crystal; space group; functional; formation energy [eV per atom]
Zn2VO4; C2/m; HSE; -1.9
BaSrMg2SeS3; Pmm2, #25; MS1; -1.8